Within r2SCAN+rVV10, one HF molecule in amorphous GeSe2 (at one cell's bottleneck, in a ring of 13 Ge and 13 Se atoms, centred 2.9 Å from the nearest atom of the undisturbed glass, closest contact H to Se 2.40 Å, at the transition state) (remark: a learned potential made the glass) is found to have a harmonic vibrational frequency of the guest's highest mode with the glass atoms frozen of 3750 cm^-1, a 2nd highest harmonic vibrational wavenumber of the guest in the rigid glass of 420 cm^-1, a harmonic vibrational frequency of the guest's 3rd highest mode with the glass atoms frozen of 170 cm^-1, a 4th highest guest harmonic frequency in the frozen-host approximation of 100 cm^-1 and a 5th highest guest harmonic frequency in the frozen-host approximation of 60 cm^-1.